Computed values

[HSE06] Be2CuGaTe4 [I-42m], Zn substituting for Cu, 1 in 4: computed widest gap near the Fermi level = 1.407 eV, computed gap between filled and empty levels = 0.000 eV
[LDA] rhombohedral ordered InP0.8As0.2 [R-3m, rhombohedral] (remark: doubtful: it includes the strain energy of another functional's geometry): energy of formation = 0.0 eV per atom
[EV93] rhombohedral AuBi2Sb [R-3m, rhombohedral]: density of states within about 0.2 eV of the Fermi level = 0.472 states/eV per atom, mean Fermi velocity = 11.74 10⁵ m/s
[r2SCAN+rVV10] LaCuW2O8 [P-1], P substituting for O (site 7 of 8), 1 in 16: net spin moment of the cell = 1 μB, largest spin moment on one atom = 0.340 μB